formula	space group	functional	computed band gap [eV]
Br6 Cr1 Sb1	C2	hybrid DFT (HSE06)	2.25
Cl6 Li1 Rb2 Ti1	C2/m	hybrid DFT (HSE06)	2.74
cubic perovskite CsCaF3	Pm-3m	hybrid DFT (HSE06)	9.24
As1 N1 Sr4 Te1	Cmcm	r2SCAN+rVV10	0.64